Computed values

[PET-MAD-S 1.6 (machine-learned potential)] ordered Cd₀.₂Mg₀.₈S₀.₆Se₀.₄ (R3m, no. 160): lowest zone-center optical phonon frequency (negative if imaginary) = 35.37 cm^-1
[MACE-MPA-0 (machine-learned potential)] Ti3Co2Ni2Si5 (Pmm2): lowest zone-center optical phonon frequency (negative if imaginary) = 78.48 cm^-1
[PET-OMat-S (machine-learned potential)] Al₂Pt (I4/mmm, no. 139), -2% (001) biaxial strain: lowest zone-center optical phonon frequency (negative if imaginary) = 166.1 cm^-1
[r2SCAN] ordered AlAs₀.₂₅Sb₀.₇₅ (P4̄3m, no. 215): lowest zone-center optical phonon frequency (negative if imaginary) = 75.64 cm^-1
[r2SCAN] rock-salt ZnO (Fm-3m), +2% uniaxial strain along [110]: lowest zone-center optical phonon frequency (negative if imaginary) = 197.9 cm^-1
[SevenNet-l3i5 (machine-learned potential)] Co₂Ni₃Si₁₀ (R3̄m, no. 166): lowest zone-center optical phonon frequency (negative if imaginary) = 44.79 cm^-1
[PET-OMat-S (machine-learned potential)] ordered Mg₀.₅Zn₀.₅Se (R3̄m, no. 166), +2% [0001] uniaxial strain, lateral dimensions fixed: lowest zone-center optical phonon frequency (negative if imaginary) = 32.00 cm^-1
[PBEsol] rutile-type F₂Ni: lowest zone-center optical phonon frequency (negative if imaginary) = 65.77 cm^-1
[r2SCAN] FHK₂ (P4/mmm, no. 123), under biaxial strain of +3% in the (110) plane, other dimensions fixed: lowest zone-center optical phonon frequency (negative if imaginary) = 87.10 cm^-1, mean clamped-ion dielectric constant = 2.207, directionally averaged long-wavelength refractive index = 1.486
[MACE-MPA-0 (machine-learned potential)] B2 AuZn (Pm-3m), +4.5% shear strain between [001] and [110]: lowest zone-center optical phonon frequency (negative if imaginary) = 107.7 cm^-1
[MACE-MPA-0 (machine-learned potential)] Fe₃Ni₅Pt₄ (Pmmm, no. 47): lowest zone-center optical phonon frequency (negative if imaginary) = 72.98 cm^-1
[PBEsol] ordered Ta₀.₅Nb₀.₅Bi (Cm, no. 8): lowest zone-center optical phonon frequency (negative if imaginary) = 56.90 cm^-1
[PET-MAD-S 1.6 (machine-learned potential)] HfNb5N6 (P-6m2): lowest zone-center optical phonon frequency (negative if imaginary) = 76.77 cm^-1
[GFN1-xTB (tight binding)] wurtzite AsIn: lowest zone-center optical phonon frequency (negative if imaginary) = 15.18 cm^-1
[PBEsol] hexagonal close-packed Pd, +2% (101̄0) biaxial strain: lowest zone-center optical phonon frequency (negative if imaginary) = 50.16 cm^-1
[MACE-MPA-0 (machine-learned potential)] Ag₃Pd₃Sn₂ (Pmm2, no. 25): lowest zone-center optical phonon frequency (negative if imaginary) = 55.02 cm^-1